| Crystal | System | Functional | Remark | Result |
|---|---|---|---|---|
| polar orthorhombic Hf0.5Zr0.5O2 (space group 29) with a cation-site Ge fraction of 6.25% | (001) film, in-plane biaxial strain -1%, a single quasi-random Hf15Zr15Ge2O64 configuration, best (lowest) unconstrained path found for reversing P in 32 f.u. | HSE06 on r2SCAN+rVV10 geometries | not checked against measurements | ferroelectric switching barrier 16.1 meV per formula unit |
| wz-AlN with a cation-site Lu concentration of 33.3% | film orientation (0001), biaxial strain +2%, one Al32Lu16N48 SQS, switching path: uniform, via layered hexagonal | r2SCAN+rVV10 | not checked against measurements | ferroelectric switching barrier 202.7 meV per formula unit; energy of the polarization-reversed state with respect to the starting state, for a fixed dopant arrangement 1.5 meV per formula unit; half of the polarisation reversal 2P_s along the c-axis 96.6 μC cm⁻² |
| vacancy-compensated Sr-doped Pca2₁ ZrO2, Sr on 3.12% of cation sites and vacancies on 1.56% of O sites | film orientation (001), biaxial strain 0%, one Zr31SrO63 SQS, switching path: uniform, polar ↔ spacer layer swap | r2SCAN+rVV10 | not checked against measurements | ferroelectric switching barrier 46.5 meV per formula unit; energy of the polarization-reversed state with respect to the starting state, for a fixed dopant arrangement 21.4 meV per formula unit; half of the polarisation reversal 2P_s along the c-axis 48.9 μC cm⁻² |
| polar orthorhombic HfO2 (space group 29) with a cation-site Ti fraction of 6.25% | ε = -1% (biaxial), (111) film, Hf30Ti2O64 SQS supercell, uniform P reversal along the tetragonal-mediated path | PBEsol | not checked against measurements; the tetragonal structure is distorted | ferroelectric switching barrier 71.8 meV per formula unit; energy of the polarization-reversed state with respect to the starting state, for a fixed dopant arrangement 0.2 meV per formula unit; half of the polarisation reversal 2P_s along the c-axis 56.9 μC cm⁻² |
| vacancy-compensated Mg-doped Pca2₁ Hf0.5Zr0.5O2, Mg on 3.12% of cation sites and vacancies on 1.56% of O sites | (111) layer under equibiaxial strain of +3%, one Zr16Hf15MgO63 special quasi-random cell, domain-wall-free switching through Pbcm with oxygen displaced across the cation layers | r2SCAN | not checked against measurements | ferroelectric switching barrier 171.4 meV per formula unit; energy of the polarization-reversed state with respect to the starting state, for a fixed dopant arrangement -5.6 meV per formula unit; half of the polarisation reversal 2P_s along the c-axis 76.2 μC cm⁻² |
| vacancy-compensated Sc-doped Pca2₁ Hf0.5Zr0.5O2, Sc on 6.25% of cation sites and vacancies on 1.56% of O sites | (001) layer under equibiaxial strain of 0%, one Hf15Zr15Sc2O63 special quasi-random cell, domain-wall-free switching through Pbcm with oxygen displaced across the cation layers | r2SCAN+rVV10 | not checked against measurements | ferroelectric switching barrier 151.7 meV per formula unit; energy of the polarization-reversed state with respect to the starting state, for a fixed dopant arrangement 2.5 meV per formula unit; half of the polarisation reversal 2P_s along the c-axis 66.9 μC cm⁻² |
| polar orthorhombic ZrO2 (space group 29) with a cation-site Ge fraction of 6.25% | film orientation (001), biaxial strain -3%, one Zr30Ge2O64 SQS, switching path: uniform, polar ↔ spacer layer swap | r2SCAN | not checked against measurements | ferroelectric switching barrier 24.7 meV per formula unit; energy of the polarization-reversed state with respect to the starting state, for a fixed dopant arrangement 0.0 meV per formula unit; half of the polarisation reversal 2P_s along the c-axis 53.1 μC cm⁻² |
| polar orthorhombic (Pca21) Hf0.5Zr0.5O2 with Ca on 3.12% of the cation sites and compensating vacancies on 1.56% of the O sites | (111) film at -2% biaxial strain, one quasi-random Zr16Hf15CaO63 cell, uniform polarization reversal through the tetragonal structure | HSE06 on r2SCAN+rVV10 geometries | not checked against measurements; the tetragonal structure is distorted | ferroelectric switching barrier 41.4 meV per formula unit |
| polar Pca2₁ Hf0.5Zr0.5O2 with cation-site Gd and anion-site F fractions of 3.12% and 1.56% respectively | 0 GPa, one Zr16Hf15GdO63F quasirandom supercell, lowest of the unconstrained ferroelectric switching paths found, 32 formula units | PBEsol | not checked against measurements | ferroelectric switching barrier 54.1 meV per formula unit |
| wurtzite GaN with Sc on 33.3% of the cation sites | (0001) film at +3% biaxial strain, one quasi-random Ga32Sc16N48 cell, uniform polarization reversal through the layered hexagonal structure | r2SCAN | not checked against measurements | ferroelectric switching barrier 184.2 meV per formula unit; energy of the polarization-reversed state with respect to the starting state, for a fixed dopant arrangement 0.8 meV per formula unit |
| polar orthorhombic (Pca21) ZrO2 with Ce on 6.25% of the cation sites | (111) film at -1% biaxial strain, one quasi-random Zr30Ce2O64 cell, uniform polarization reversal through the tetragonal structure | HSE06 on r2SCAN+rVV10 geometries | not checked against measurements | ferroelectric switching barrier 32.9 meV per formula unit |
| vacancy-compensated Sc-doped Pca2₁ ZrO2, Sc on 6.25% of cation sites and vacancies on 1.56% of O sites | (001) film, in-plane biaxial strain -3%, a single quasi-random Zr30Sc2O63 configuration, best (lowest) unconstrained path found for reversing P in 32 f.u. | LDA | not checked against measurements; the path passes a structure below both polar states | ferroelectric switching barrier 25.7 meV per formula unit |
| wz-AlN with a cation-site In concentration of 8.33% | film orientation (0001), biaxial strain -1%, one Al44In4N48 SQS, switching path: uniform, via layered hexagonal | r2SCAN | not checked against measurements | ferroelectric switching barrier 555.5 meV per formula unit; energy of the polarization-reversed state with respect to the starting state, for a fixed dopant arrangement 0.1 meV per formula unit; half of the polarisation reversal 2P_s along the c-axis 136.9 μC cm⁻² |
| polar orthorhombic Hf0.5Zr0.5O2 (space group 29) with a cation-site Ti fraction of 6.25% | (111) layer under equibiaxial strain of -3%, one Hf15Zr15Ti2O64 special quasi-random cell, domain-wall-free switching through Pbcm with oxygen displaced across the cation layers | HSE06 on r2SCAN+rVV10 geometries | not checked against measurements | ferroelectric switching barrier 130.8 meV per formula unit |
| polar orthorhombic (Pca21) ZrO2 with Y on 12.5% of the cation sites and Nb on 12.5% of the cation sites | stress-free, one quasi-random Zr24Y4Nb4O64 cell, uniform polarization reversal with oxygen crossing the cation planes, through Pbcm | LDA | not checked against measurements | ferroelectric switching barrier 118.7 meV per formula unit; energy of the polarization-reversed state with respect to the starting state, for a fixed dopant arrangement 0.4 meV per formula unit; half of the polarisation reversal 2P_s along the c-axis 66.2 μC cm⁻² |
| polar orthorhombic (Pca21) Hf0.5Zr0.5O2 with Sm on 6.25% of the cation sites and compensating vacancies on 1.56% of the O sites | stress-free, one quasi-random Hf15Zr15Sm2O63 cell, uniform polarization reversal with oxygen crossing the cation planes, through Pbcm | LDA | not checked against measurements | ferroelectric switching barrier 139.5 meV per formula unit; energy of the polarization-reversed state with respect to the starting state, for a fixed dopant arrangement 3.7 meV per formula unit; half of the polarisation reversal 2P_s along the c-axis 65.9 μC cm⁻² |
| vacancy-compensated Ni-doped Pca2₁ ZrO2, Ni on 3.12% of cation sites and vacancies on 1.56% of O sites | σ = 0, Zr31NiO63 SQS (one configuration), homogeneous P reversal through P4_2/nmc | r2SCAN+rVV10 | not checked against measurements; probably an upper bound | ferroelectric switching barrier 37.8 meV per formula unit |
| polar orthorhombic (Pca21) HfO2 | (111) layer, +3% biaxial strain, lowest polarization-inversion path found with no constraint on the path, 32 formula units | HSE06 on r2SCAN+rVV10 geometries | not checked against measurements | ferroelectric switching barrier 33.5 meV per formula unit |
| wz-Al0.67Sc0.33N with a cation-site In concentration of 12.5% | zero stress, one Al26Sc16In6N48 SQS supercell, coherent switching path through the planar layered-hexagonal structure | LDA | not checked against measurements | ferroelectric switching barrier 76.8 meV per formula unit; energy of the polarization-reversed state with respect to the starting state, for a fixed dopant arrangement 6.6 meV per formula unit; half of the polarisation reversal 2P_s along the c-axis 109.2 μC cm⁻² |
| polar orthorhombic (Pca21) ZrO2 with Ti on 3.12% of the cation sites | stress-free, one quasi-random Zr31TiO64 cell, uniform polarization reversal with the polar and spacer layers swapping roles | r2SCAN+rVV10 | not checked against measurements; the band's highest image may be no saddle; another path to the same state is lower | ferroelectric switching barrier 96.7 meV per formula unit |
| Mo-doped polar orthorhombic (Pca2_1) ZrO2 with Mo on 6.25% of the cation sites and compensating vacancies on 3.12% of the cation sites | stress-free, single Zr29Mo2O64 special quasirandom structure, collective polarization reversal through the Pbcm intermediate with oxygen crossing the cation planes | LDA | not checked against measurements | ferroelectric switching barrier 124.2 meV per formula unit; energy of the polarization-reversed state with respect to the starting state, for a fixed dopant arrangement 3.9 meV per formula unit; half of the polarisation reversal 2P_s along the c-axis 66.1 μC cm⁻² |
| polar orthorhombic (Pca21) ZrO2 with Te on 12.5% of the cation sites | stress-free, one quasi-random Zr28Te4O64 cell, uniform polarization reversal through the tetragonal structure | LDA | not checked against measurements; the tetragonal structure is distorted | ferroelectric switching barrier 68.2 meV per formula unit; energy of the polarization-reversed state with respect to the starting state, for a fixed dopant arrangement 1.4 meV per formula unit; half of the polarisation reversal 2P_s along the c-axis 47.1 μC cm⁻² |
| polar orthorhombic (Pca21) ZrO2 with Ti on 6.25% of the cation sites | (111) film at -2% biaxial strain, one quasi-random Zr30Ti2O64 cell, uniform polarization reversal with the polar and spacer layers swapping roles | LDA | not checked against measurements | ferroelectric switching barrier 33.1 meV per formula unit; energy of the polarization-reversed state with respect to the starting state, for a fixed dopant arrangement 0.0 meV per formula unit; half of the polarisation reversal 2P_s along the c-axis 62.0 μC cm⁻² |
| cation-deficient wurtzite GaN with 2.08% of cation sites vacant to compensate Zr on 6.25% of cation sites | zero stress, one Ga44Zr3N48 SQS supercell, coherent switching path through the planar layered-hexagonal structure | HSE06 on r2SCAN+rVV10 geometries | not checked against measurements | ferroelectric switching barrier 380.7 meV per formula unit |